DFT results

| crystal | symmetry | system | method | shortest H-Cu distance [Å] |
|---|---|---|---|---|
| Cu | Fm-3m, #225 | Mn_Cu + H_i defect complex, 108-site cell, d_pair = 3.13 Å, 3 host neighbors in common, CN(H–Cu) = 6 | r²SCAN | 1.83 |